DFT results

At the optB86b-vdW on r2SCAN geometries level, Cd on the Mo site (Cd$_{\mathrm{Mo}}$) in hexagonal molybdenum carbide MoC (space group No. 187) (remark: not checked against measurements) shows a defect formation energy of dissolved Cd, chemical potentials fixed by bulk Cd and bulk Mo of 5.34 eV.
According to r2SCAN+rVV10 on r2SCAN geometries, In interstitial in a-Zr$_2$Al$_2$O$_7$ (charge +1, Fermi level at mid-gap, mean over cells' lowest sites) (remark: not checked against measurements; a learned potential made the glass) has a solution energy relative to bulk In of 0.99 eV and a solution energy relative to an isolated In atom of -1.66 eV.
At the r2SCAN level, Mo on the Ta site (Mo$_{\mathrm{Ta}}$) in tetragonal tantalum nitride Ta$_4$N$_5$ (space group No. 87) (rich limits set by the pure elements or spontaneous vacancies, ignoring other compounds) (remark: not checked against measurements) shows a dissolution energy of Mo from bulk Mo (Ta-rich) of 1.71 eV and a dissolution energy of Mo from bulk Mo (N-rich) of -0.25 eV.
According to DD-PBE0 on r2SCAN geometries, an extra Mo atom in amorphous Al3O3N (charge +1, Fermi level at mid-gap, mean over cells' lowest sites) (remark: not checked against measurements; a learned potential made the glass) has a solution energy relative to an isolated Mo atom of -2.13 eV.
According to optB86b-vdW on r2SCAN geometries, Ti on the Nb site (Ti$_{\mathrm{Nb}}$) in hexagonal niobium silicide NbSi$_2$ (space group No. 180) (remark: not checked against measurements) has a defect formation energy of dissolved Ti, chemical potentials fixed by bulk Ti and bulk Nb of -0.11 eV.
At the optB86b-vdW on r2SCAN geometries level, K on Ti's site in TiN (space group Fm-3m) (remark: not checked against measurements) shows a defect formation energy of dissolved K, chemical potentials fixed by bulk K and bulk Ti of 6.80 eV.
At the r2SCAN level, Re on the Si site (Re$_{\mathrm{Si}}$) in cubic nickel silicide NiSi$_2$ (space group No. 225) (remark: not checked against measurements) shows a defect formation energy of dissolved Re, chemical potentials fixed by bulk Re and bulk Si of 1.23 eV.
At the r2SCAN level, Mg on the Al site (Mg$_{\mathrm{Al}}$) in tetragonal Ru-Al compound Ru$_2$Al$_3$ (space group No. 139) (the lowest of the inequivalent sites, rich limits set by the pure elements or spontaneous vacancies, ignoring other compounds) (remark: not checked against measurements) shows a dissolution energy of Mg from bulk Mg (Ru-rich) of 0.17 eV and a dissolution energy of Mg from bulk Mg (Al-rich) of 1.45 eV.
According to r2SCAN, La interstitial in a-Ta$_3$N$_5$ (charge +3, Fermi level at mid-gap, mean over cells' lowest sites) (remark: not checked against measurements; a learned potential made the glass) has a solution energy relative to bulk La of -6.20 eV and a solution energy relative to an isolated La atom of -10.13 eV.
According to r2SCAN+rVV10 on r2SCAN geometries, an extra Ir atom in amorphous Ta3N5 (charge +2, Fermi level at mid-gap, mean over cells' lowest sites) (remark: not checked against measurements; a learned potential made the glass; charge or spin leaves the guest in some cells) has a solution energy relative to bulk Ir of 0.15 eV and a solution energy relative to an isolated Ir atom of -7.42 eV.
According to optB86b-vdW on r2SCAN geometries, Zn on the Mo site (Zn$_{\mathrm{Mo}}$) in orthorhombic molybdenum carbide Mo$_2$C (space group No. 60) (remark: not checked against measurements) has a defect formation energy of dissolved Zn, chemical potentials fixed by bulk Zn and bulk Mo of 1.67 eV.
According to r2SCAN, Na on the Si site (Na$_{\mathrm{Si}}$) in cubic molybdenum silicide Mo$_3$Si (space group No. 223) (rich limits set by the pure elements or spontaneous vacancies, ignoring other compounds) (remark: not checked against measurements) has a dissolution energy of Na from bulk Na (Mo-rich) of 3.47 eV and a dissolution energy of Na from bulk Na (Si-rich) of 4.79 eV.
According to optB86b-vdW on r2SCAN geometries, a Zn interstitial defect (Zn$_{\mathrm{i}}$) in cubic W (space group No. 223) (remark: not checked against measurements) has a solution energy of Zn relative to bulk Zn of 6.53 eV.
According to r2SCAN on r2SCAN+rVV10 geometries, one NO molecule in amorphous carbon-doped silicon oxide (SiCOH) with a methyl/Si molar ratio of unity (represented by Si$_{22}$C$_{22}$O$_{33}$H$_{66}$) (at one cell's lowest site, centred 2.72 Å from the nearest atom of the undisturbed glass, closest contact O to H 2.57 Å) (remark: not checked against measurements; the glass is a bond-switching model; the search can miss sites where the gas takes an electron or reacts) has a solution energy E$_{sol}$ (gas-phase reference, negative = bound) of -0.08 eV.
According to RPBE on r2SCAN geometries, Nb interstitial in a-W$_4$N (relaxed from the largest voids, mean over sites) (remark: not checked against measurements; a learned potential made the glass) has a solution energy relative to bulk Nb of 0.39 eV.
At the r2SCAN+rVV10 level, one Kr atom in amorphous Al3O3N (at one cell's lowest site, centred 2.48 Å from the nearest atom of the undisturbed glass, closest contact Kr to O 2.75 Å) (remark: not checked against measurements; a learned potential made the glass) shows a solution energy E$_{sol}$ (gas-phase reference, negative = bound) of 1.59 eV and a zero-point energy correction to the solution energy of 0.03 eV.